DFT results

[PBEsol] Li3VOF5 (P1): largest local spin magnetic moment μ_spin = 0.758 μ_B
[LDA] FeGaAl(110) surface (I4mm), t_film = 10.7 Å: largest local spin magnetic moment μ_spin = 1.513 μ_B
[vdW-DF-cx] Li2MgRuO4 (P2/m): largest local spin magnetic moment μ_spin = 1.381 μ_B
[r²SCAN] Cd4FeOSe4(100) surface (I-4), t_film = 4.5 Å: largest local spin magnetic moment μ_spin = 3.675 μ_B